Simulation summary

When Cs4BaU3S12 in Im-3m is calculated with r2SCAN+rVV10, the band centre from the valence band top (filled shells, U 5f) is -1.51 eV, the electrons per atom (filled shells, S 3p) is 4.5 and the band centre from the valence band top (filled shells, S 3p) is -1.90 eV.
When NbTe4Br in C2/c is calculated with r2SCAN+rVV10, the band centre from the valence band top (filled shells, Br 4p) is -2.27 eV.
We ran r2SCAN+U on CsPuCl4 in P21/c and found that its band centre from the valence band top (filled shells, Cl 3p) is -2.60 eV.
We ran r2SCAN+rVV10 on Tl6SeBr2Cl2 in C2/m and found that its band centre from the valence band top (filled shells, Br 4p) is -2.57 eV, its electrons per atom (filled shells, Cl 3p) is 5.4 and its band centre from the valence band top (filled shells, Cl 3p) is -2.98 eV.
When RbTlS in Pnma is calculated with r2SCAN+rVV10, the band centre from the valence band top (filled shells, S 3p) is -1.58 eV.
When KGe3AsP2 in Pmc21 is calculated with r2SCAN+rVV10, the band centre from the valence band top (filled shells, As 4s) is -10.36 eV, the electrons per atom (filled shells, As 4p) is 3.5, the band centre from the valence band top (filled shells, As 4p) is -2.82 eV, the electrons per atom (filled shells, P 3p) is 3.7 and the band centre from the valence band top (filled shells, P 3p) is -2.93 eV.
We ran r2SCAN+rVV10 on Eu(SH)Br in P63mc and found that its band centre from the valence band top (filled shells, S 3p) is -4.53 eV, its electrons per atom (filled shells, Br 4p) is 5.4 and its band centre from the valence band top (filled shells, Br 4p) is -4.70 eV.
We ran r2SCAN+U on CsSrUCl6 in P-31c and found that its band centre from the valence band top (filled shells, Cl 3p) is -4.02 eV.
We ran r2SCAN+rVV10 on CsNaPbS2 in C2/m and found that its band centre from the valence band top (filled shells, S 3p) is -1.41 eV.
When SnSeS in Pmn21 is calculated with r2SCAN+rVV10, the band centre from the valence band top (filled shells, S 3p) is -2.26 eV.
We ran r2SCAN+rVV10 on Ag2PbHgCl6 in R3 and found that its band centre from the valence band top (filled shells, Hg 5d) is -6.20 eV, its electrons per atom (filled shells, Cl 3p) is 5.6 and its band centre from the valence band top (filled shells, Cl 3p) is -2.87 eV.
We ran r2SCAN meta-GGA on Cu2HfTe2Se in C2/m and found that its band centre from the valence band top (filled shells, Te 5p) is -3.47 eV, its electrons per atom (filled shells, Se 4p) is 4.6 and its band centre from the valence band top (filled shells, Se 4p) is -3.61 eV.
We ran r2SCAN+U on Rb2NpI2Cl4 in I4/mmm and found that its band centre from the valence band top (filled shells, I 5p) is -0.62 eV, its electrons per atom (filled shells, Cl 3p) is 5.4 and its band centre from the valence band top (filled shells, Cl 3p) is -1.86 eV.
When BaCeAg2Br8 in P-1 is calculated with r2SCAN+rVV10, the band centre from the valence band top (filled shells, Ce 4f) is -1.60 eV, the electrons per atom (filled shells, Br 4p) is 5.4 and the band centre from the valence band top (filled shells, Br 4p) is -2.33 eV.
When tetradymite-type Sb2Te2Se in R-3m is calculated with r2SCAN+rVV10, the band centre from the valence band top (filled shells, Te 5p) is -2.90 eV, the electrons per atom (filled shells, Se 4p) is 4.5 and the band centre from the valence band top (filled shells, Se 4p) is -3.24 eV.
We ran r2SCAN+rVV10 on Rb2NaLuI6 in Fm-3m and found that its band centre from the valence band top (filled shells, I 5p) is -1.33 eV.